Computed values

[HSE06 hybrid DFT] Y3NbO7 (space group Cmcm), +2.4% biaxial strain in the (001) plane: lattice parameter a = 10.76 Å, length of lattice vector b = 7.474 Å, c lattice constant = 7.347 Å, calculated density = 5.301 g/cm³, avg. NN distance rNN = 2.097 Å, smallest first-neighbour distance of niobium = 1.926 Å